P-type conduction in wurtzite AlN was studied in HSE06 with spin–orbit coupling, where its S (600 K, doping 1e+18 cm⁻³) equals 647 μV K⁻¹, its S (600 K, doping 1e+19 cm⁻³) equals 449 μV K⁻¹, its S (600 K, doping 1e+20 cm⁻³) equals 258 μV K⁻¹ and its S (600 K, doping 1e+21 cm⁻³) equals 121 μV K⁻¹.

BaRhV<sub>2</sub>O<sub>8</sub> (P-3) was studied in r²SCAN (remark: has imaginary modes), where its most negative phonon frequency equals -49 cm⁻¹.